r2SCAN meta-GGA run on HgSnAs2(100) surface (I-42d) (remark: on (100), next to Hg and Sn) finished: r2SCAN activation energy for H2 dissociation from the gas phase = 0.82 eV, r2SCAN TS energy for H2 dissociation relative to the gas-phase molecule and clean surface = 0.82 eV